First-principles data

Crystal; Space group; Method; Long-time d-shell moment in the paramagnet (maximum over sites) [μ_B]; Largest instantaneous d-shell magnetic moment [μ_B]; m*/m_band
Ti4C2GeCd; P-6m2; PBEsol+DMFT; 0.096; 1.567; 1.113